{"compound": "amorphous indium-zinc oxide (2:1 In:Zn)", "system": "In atom (bonded to 5 O; 2.89 Å from the defect) at an O vacancy holding one H (charge +1; as H on metal; the missing O was bonded to 3 In and 1 Zn; nearest metals In at 2.3 Å, In at 2.4 Å, In at 2.4 Å, Zn at 2.7 Å and In at 2.9 Å)", "method": "HSE06 on r2SCAN geometries", "remark": "such values missed their lab check, which had only other elements; a learned potential made the glass; the structure isn't a minimum in HSE06; includes a lasting rearrangement of the glass", "¹¹⁵In quadrupolar coupling constant C_Q [MHz]": 182}
{"compound": "a-InGaZnO (In:Ga:Zn = 3:1:1)", "system": "In atom (bonded to 6 O; to 5 O without the defect; 2.63 Å from the defect) at interstitial H (charge -1; as a hydroxyl; nearest metals In at 2.6 Å, Zn at 2.8 Å, In at 2.8 Å, In at 2.9 Å and In at 3.0 Å)", "method": "HSE06 on r2SCAN geometries", "remark": "such values missed their lab check, which had only other elements; a learned potential made the glass; it may ionize in a larger cell; metals trap two of the electrons, and in HSE06 such forms are almost never as stable as charge +1; includes a lasting rearrangement of the glass", "¹¹⁵In quadrupolar coupling constant C_Q [MHz]": -261}
{"compound": "amorphous indium-zinc oxide (5:1 In:Zn)", "system": "In atom (bonded to 6 O; 3.89 Å from the defect) at an O vacancy holding one H (charge -1; as H on metal; the missing O was bonded to 3 In; nearest metals In at 1.7 Å, In at 1.9 Å, In at 2.3 Å, Zn at 3.0 Å and In at 3.8 Å)", "method": "DFT (r2SCAN)", "remark": "such values missed their lab check, which had only other elements; a learned potential made the glass; it may ionize in a larger cell; metals trap two of the electrons, and in HSE06 such forms are almost never as stable as charge +1", "¹¹⁵In quadrupolar coupling constant C_Q [MHz]": 323, "asymmetry parameter η of the electric field gradient tensor": 0.49}